DFT results

Q: What does r2SCAN+rVV10 give for a surface Ni atom (bonded to 6 Al and 4 Ni, and to Al of the adsorbate; 0.2 Å below the adsorbate-free surface's top heavy atom; one of 2 alike) beside intact adsorbed AlMe3 on bare NiAl (110) substrate (surface coverage 1.08 nm⁻²)?
A: The shortest bond length Ni-Al is 2.38 Å, the longest bond length Ni-Al is 2.53 Å, the shortest bond length Ni-Ni is 2.71 Å, the longest bond length Ni-Ni is 2.93 Å and the bond length Ni-Al (to the adsorbate) is 2.82 Å.